Simulation summary

1. ordered Zr0.25Ti0.75O2 in Pm: DFT (PBEsol) lattice constant a 6.039 Å, lattice constant b 3.790 Å, lattice constant c 9.187 Å
2. HfZrSiGe in Pmn21, (100) surface, 5.7 Å film: DFT (PBEsol) density of states within about 0.2 eV of the Fermi level 0.405 states/eV per atom
3. RuCuAl4 in I422: SevenNet-0 (machine-learned potential) energy of formation -0.43 eV per atom
4. Pd6GeSi2 in P31m: DFT (PBEsol) density of states within about 0.4 eV of the Fermi level 0.211 states/eV per atom
5. Sc2Ge2SeS4 in P3m1: DFT-LDA mean electron mass 0.32 electron masses
6. Hg2Zn3S4Se(0 1 0) surface in Imm2, 4.0 Å thin film: DFT (PBEsol) mean distance to the nearest neighbour 2.306 Å, distance between the film's outermost nuclei 2.828 Å, shortest distance between two atoms 2.236 Å
7. HfSi4C5 in I-4, neutral C vacancy (VC) (next to 4 Si), 40 atoms per supercell, pure elements as reference: vdW-DF-cx (remark: doubtful: it includes the strain energy of another functional's geometry) defect formation energy 3.62 eV
8. ordered Sc0.5Al0.5N(11-20) surface in R-3m, 7.6 Å thin film: SCAN (remark: doubtful: it includes the strain energy of another functional's geometry) surface energy 2.99 J/m²